Compound, Space group, Case, Theory, Remark, Result
rhombohedral NaSr3NbO6, "R-3c, #167", "ion: H, by: interstitial, directions: 1", "r2SCAN (on a learned potential's structures, which DFT didn't relax again where its forces were small, with any size correction from that potential's own relaxations)", -, migration barrier for interstitial H 0.55 eV
"Ga2O3, doped with 10^19.8 cm⁻³ Mg and 10^19.6 cm⁻³ Si, grown at 1300 °C with anion share 1 and 10^−0.5 bar of hydrogen, annealed at 800 °C", -, -, HSE (33% exact exchange) with charged-cell correction, "hydrogen from H2 or its compound with the anion, whichever gives it the lower chemical potential", acceptor level 1.25 eV
NaZnGaF6, Pc, -, r2SCAN meta-GGA, -, volume 12.1 Å³/atom
monoclinic BiCdO2Br, "P21/m, #11", -, r2SCAN+rVV10, -, mean electron mass 0.54 m_e
monoclinic NiCuZn, "P2/m, #10", -, r2SCAN meta-GGA, -, energy of formation -0.15 eV/atom
monoclinic Tb2W2Si2C, "C2/m, #12", -, r2SCAN meta-GGA, -, energy of formation -0.33 eV/atom
monoclinic HfZr2, "Cm, #8", -, r2SCAN meta-GGA, -, volume 22.7 Å³/atom
CN–Ge1Si1–Br sheet stretched by 2% and charged with 2×10¹³ electrons/cm², -, -, "LDA (rigid bands)", -, Stark shift of the gap 1 meV; gate voltage -2.20 V; capacitance-equivalent thickness 1.93 nm